Computed values

When delafossite AuAlO<sub>2</sub> (R-3m) is calculated with PBEsol, the computed bandgap is 0.7 eV.